Sn2GeSeTe2 (P3m1), +0.5% biaxial strain in the (0001) plane by DFT-PBEsol => lattice constant a 4.284 Å, lattice parameter c 10.58 Å, density ρ 6.364 g/cm3, mean nearest-neighbour distance 2.937 Å, minimum distance from Te to its nearest neighbors 2.892 Å, largest Te–ligand distance in the first coordination shell 3.232 Å
Pt5HgP (P4/mmm) by DFT-PBE => lattice constant a 3.970 Å, lattice parameter c 7.241 Å, density ρ 17.56 g/cm3, mean nearest-neighbour distance 2.548 Å, minimum distance from Pt to its nearest neighbors 2.445 Å, largest Pt–ligand distance in the first coordination shell 2.958 Å
SnSiO4 (Cmmm), +0.75% biaxial strain in the (001) plane by DFT-PBE => lattice constant a 6.375 Å, b-axis lattice constant 6.555 Å, lattice parameter c 2.965 Å, density ρ 5.651 g/cm3, mean nearest-neighbour distance 1.861 Å, minimum distance from Sn to its nearest neighbors 2.037 Å
Ge2SSe (Pmn21), -1.5% biaxial strain in the (010) plane by rev-vdW-DF2 => lattice constant a 3.728 Å, b-axis lattice constant 10.88 Å, lattice parameter c 4.289 Å, density ρ 4.894 g/cm3, mean nearest-neighbour distance 2.508 Å, minimum distance from S to its nearest neighbors 2.447 Å